Simulation summary

| compound | symmetry | system | method | result |
|---|---|---|---|---|
| MgAu2Al | P63/mmc | - | DFT (PBEsol) | minimum optical phonon frequency ω_min at the Γ point (imaginary modes negative) 42.27 cm⁻¹; phonon-limited basal-plane resistivity at 300 K 4.699 μΩ·cm; c-axis resistivity due to electron-phonon scattering at 300 K 9.592 μΩ·cm; λ 0.214; 300 K electron mean free path 24.80 nm |
| Ta-Ir-Co compound TaIrCo | P6₃/mmc | - | DFT (PBEsol) | minimum optical phonon frequency ω_min at the Γ point (imaginary modes negative) 113.5 cm⁻¹ |
| Ti-Cu-Al compound TiCu₂Al | Fm3̄m | +2% biaxial strain in the (110) plane | HISS | minimum optical phonon frequency ω_min at the Γ point (imaginary modes negative) 132.8 cm⁻¹ |
| PtSeS | P2/m | - | rVV10 | minimum optical phonon frequency ω_min at the Γ point (imaginary modes negative) 25.14 cm⁻¹ |
| TiSiO₄ | I4̄ | - | MACE-MPA-0 (machine-learned potential) | minimum optical phonon frequency ω_min at the Γ point (imaginary modes negative) 76.92 cm⁻¹ |
| Cd₂Zn₂S₃Se | R3m | - | DFT (r2SCAN) | minimum optical phonon frequency ω_min at the Γ point (imaginary modes negative) 34.47 cm⁻¹; average electronic part of the relative permittivity 5.740; direction-averaged n(0) 2.396 |
| Mn₄Pd₄BiSb₃ (manganese palladium bismuth antimonide) | P4̄3m | - | PET-OMat-S (machine-learned potential) | minimum optical phonon frequency ω_min at the Γ point (imaginary modes negative) 74.52 cm⁻¹ |
| CaGeIn₄S₈ | R3m | - | DFT (r2SCAN) | minimum optical phonon frequency ω_min at the Γ point (imaginary modes negative) 48.55 cm⁻¹ |